Crystal; System; Method; Remark; Electrostatic potential step (vacuum above minus below) [mV]
2L BN (parallel, Ab/Bc); under a vertical pressure of 4 GPa, sites lettered from the bottom, anions in capitals; HSE06-D3(BJ) on r2SCAN+rVV10 geometries; not checked against measurements; 205.8